1. a single W adatom on Si(111), with one Cl on each top Si atom: r2SCAN+rVV10 distance to the nearest Si atom (at its lowest site) 2.38 Å, height above the clean surface's outermost atom (at its lowest site) -1.37 Å, Bader charge (at its lowest site) 0.32 e, magnitude of its Hirshfeld spin moment (at its lowest site) 0.00 μB